compound	space group	functional	result
G-phase Ta$_{6}$Ni$_{16}$Si$_{7}$	-	r²SCAN	ΔH$_{f}$ -0.63 eV per atom
Ni8ZnSi2	Immm	r²SCAN	ε″ (interband, 0.5 eV) 92; ε″ (interband, 0.75 eV) 61; ε″ (interband, 1 eV) 55; ε″ (interband, 1.25 eV) 42; ε″ (interband, 1.5 eV) 33; ε″ (interband, 2 eV) 18
K$_{2}$Ce$_{2}$MgSe$_{6}$	C2/m, no. 12	r2SCAN+rVV10	average QTAIM atomic volume of K 22.3 Å^3; average QTAIM atomic volume of Ce 19.4 Å^3; average QTAIM atomic volume of Mg 6.5 Å^3; average QTAIM atomic volume of Se 40.0 Å^3
Sm2O2(CN2)	P-3m1	r²SCAN	m*$_{DOS}$ (electrons) 0.88 m_e; N$_{c}$ at 300 K 2.1e+19 cm⁻³; energy difference between the first and second conduction bands 1.10 eV; m$_{h}$ 3.0 m_e; hole DOS effective mass 7.3 m_e; N$_{V}$ (300 K) 4.9e+20 cm⁻³
Ti$_{3}$Zn$_{2}$O	P4$_{1}$32, no. 213	r²SCAN	g(E$_{F}$) 0.65 per eV per atom
FePdAu	Cmcm, no. 63	r²SCAN	real relative permittivity (n² − k²) at 633 nm -4.4; imaginary dielectric function ε$_{2}$(633 nm) 18
CH$_{7}$F$_{5}$N$_{6}$O$_{2}$S	P-1, no. 2	r2SCAN+rVV10	CBM effective mass 14.00 m_e
FrYTe$_{2}$	R-3m, no. 166	HSE06	calculated smallest direct gap 2.40 eV; calculated E$_{g}$ (with SOC) 1.62 eV; calculated smallest direct gap including spin–orbit coupling (SOC) 2.09 eV
CsRbTlF$_{3}$	P2$_{1}$/m, no. 11	r2SCAN with spin–orbit coupling	E$_{g}$ (r2SCAN+SOC) 3.69 eV
magnetoplumbite-type CaAl$_{12}$O$_{19}$	-	r²SCAN	avg. Bader charge (Ca) 1.65 e; avg. Bader charge (Al) 2.58 e; avg. Bader charge (O) -1.72 e
Ag$_{3}$TeS$_{3}$Br	R3m, no. 160	r2SCAN with spin–orbit coupling	valence-band spin-splitting energy 0.00 meV; valence-band spin-splitting coefficient α 0.05 eV Å; conduction band spin-splitting energy 10 meV; spin-splitting coefficient α$_{CB}$ 0.30 eV Å
Cs2AgF4	I4/mmm	r²SCAN	number of electrons in occupied 5p states per Cs atom 5.9; cesium 5p band centre (filled states only, Fermi level at zero) -7.02 eV; number of electrons in occupied 4d states per Ag atom 9.4; silver 4d band centre (filled states only, Fermi level at zero) -2.98 eV; number of electrons in occupied 2p states per F atom 5.7; fluorine 2p band centre (filled states only, Fermi level at zero) -3.28 eV